Simulation summary

r2SCAN+rVV10 run on rhombohedral Tl3ZrSb3S8 in R-3m finished: gap slope with pressure = -17.0 meV/GPa, calculated gap slope with log volume = 0.75 eV, calculated least direct gap slope with log volume = 3.30 eV, hydrostatic bulk modulus = 43.7 GPa
r2SCAN+rVV10 run on monoclinic Cs2ThBr4Cl2 in C2/m finished: gap slope with pressure = -32.7 meV/GPa, calculated gap slope with log volume = 0.45 eV, calculated least direct gap slope with log volume = 0.45 eV, hydrostatic bulk modulus = 13.6 GPa
r2SCAN run on orthorhombic Sr2NiHfS5 in Cmc21 finished: gap slope with pressure = -70.2 meV/GPa, calculated gap slope with log volume = 3.51 eV, calculated least direct gap slope with log volume = 2.89 eV, log moment slope with log volume = 0.32, hydrostatic bulk modulus = 50.0 GPa
r2SCAN+U run on PtCrSbO6 in P42nm finished: gap slope with pressure = 19.8 meV/GPa, calculated gap slope with log volume = -4.60 eV, calculated least direct gap slope with log volume = -4.60 eV, log moment slope with log volume = 0.16, hydrostatic bulk modulus = 233 GPa
r2SCAN+U run on Tutton salt Cs2Mn(SeO4)2·6H2O finished: gap slope with pressure = -98.3 meV/GPa, calculated gap slope with log volume = 2.25 eV, calculated least direct gap slope with log volume = 2.10 eV, log moment slope with log volume = 0.00, hydrostatic bulk modulus = 22.9 GPa
r2SCAN run on tetragonal Ca2CuF6 in P42/mnm finished: gap slope with pressure = -1.9 meV/GPa, calculated gap slope with log volume = 0.16 eV, calculated least direct gap slope with log volume = 0.16 eV, log moment slope with log volume = 0.00, hydrostatic bulk modulus = 84.1 GPa
r2SCAN run on orthorhombic Ca2SnS3 in Immm finished: gap slope with pressure = -40.8 meV/GPa, calculated gap slope with log volume = 2.46 eV, calculated least direct gap slope with log volume = 2.45 eV, hydrostatic bulk modulus = 60.3 GPa
r2SCAN run on Na6HgCl8 in Fm-3m finished: gap slope with pressure = -29.8 meV/GPa, calculated gap slope with log volume = 0.68 eV, calculated least direct gap slope with log volume = 0.68 eV, hydrostatic bulk modulus = 22.7 GPa
r2SCAN+U+rVV10 run on monoclinic CoAl2Cl8 in C2/c finished: gap slope with pressure = -30.5 meV/GPa, calculated gap slope with log volume = 0.35 eV, calculated least direct gap slope with log volume = 0.34 eV, log moment slope with log volume = 0.00, hydrostatic bulk modulus = 11.6 GPa
r2SCAN run on orthorhombic ordered Sr0.5Ca0.5CuO2 in Amm2 finished: gap slope with pressure = -3.4 meV/GPa, calculated gap slope with log volume = 0.32 eV, calculated least direct gap slope with log volume = 0.25 eV, log moment slope with log volume = 0.01, hydrostatic bulk modulus = 95.5 GPa
r2SCAN run on monoclinic KHoBeF6 in P21/m (remark: 4f levels left out) finished: gap slope with pressure = 85.3 meV/GPa, calculated gap slope with log volume = -4.33 eV, calculated least direct gap slope with log volume = -5.45 eV, hydrostatic bulk modulus = 50.7 GPa
r2SCAN run on monoclinic Zn2Ti3O8 in C2/m finished: gap slope with pressure = 3.6 meV/GPa, calculated gap slope with log volume = -0.53 eV, calculated least direct gap slope with log volume = 0.21 eV, hydrostatic bulk modulus = 150 GPa